r²SCAN predicts that KLaCuO$_{2}$(CO$_{3}$) in P4bm, tetragonal has a volume per atom of 13 Å3/atom.
HSE06 predicts that Al$_{4}$P$_{2}$Se$_{3}$ in Cc, monoclinic has a magnetization M of 0.0 μB/atom.
r2SCAN+U predicts that Lu$_{2}$MnTcO$_{6}$ in P2$_{1}$/c, monoclinic has a maximum local magnetic moment of 4.09 μ_B, a saturation magnetic polarisation J$_{s}$ of 0.20 T and an energetic preference for ferromagnetism over the lowest-lying alternative ordering of -105 meV per magnetic atom.
r2SCAN linear response predicts that SrCu$_{2}$O$_{3}$ in Cmmm, orthorhombic has a magnon bandwidth from linear-response theory of 427 meV, a Weiss temperature from linear-response exchange parameters of -305 K and a spin-wave velocity (linear response) of 224.5 km s⁻¹.
PBE gives Fe2MnGe in Fm-3m an enthalpy of formation of -0.1 eV atom⁻¹.
r²SCAN predicts that ScCl (scandium monochloride) in R$\bar{3}$m, rhombohedral has a D$_{calc}$ of 2.80 g/cm3, an energy relative to competing phases of 9 meV per atom, a cohesive energy per atom of 4.34 eV atom⁻¹ and a DOS at E$_{F}$ of 0.62 per eV per atom.
r2SCAN+rVV10 predicts that TlAgHgTe$_{2}$ in Pnma, orthorhombic (non-spin-polarized) has a D$_{calc}$ of 8.19 g/cm3 and a cohesive energy per atom of 2.42 eV atom⁻¹.
r²SCAN predicts that Gd$_{2}$AsTe in I4$_{1}$/amd, tetragonal has a D$_{calc}$ of 7.71 g/cm3, a cohesive energy per atom of 4.97 eV atom⁻¹ and a DOS at E$_{F}$ of 0.41 per eV per atom.
r2SCAN+D4 gives Al2Si2O5(OH)4 in P1 a D$_{calc}$ of 2.64 g/cm3 and an energy relative to competing phases of 8 meV per atom. Experimentally, it has a density of 2.6 g/cm³ (kaolinite, specific gravity).
PBE predicts that Lu$_{4}$Ta$_{2}$O$_{11}$ in Cm, monoclinic has a calculated smallest valence-to-conduction band separation at the same k-point of 3.83 eV.
PBE gives Mg3Au2In3Ga in I4mm an incompressibility of 48 GPa.
r²SCAN predicts that Li$_{5}$Hg$_{2}$As$_{3}$Se$_{12}$ in P$\bar{4}$, tetragonal has an enthalpy of formation of -0.5 eV atom⁻¹.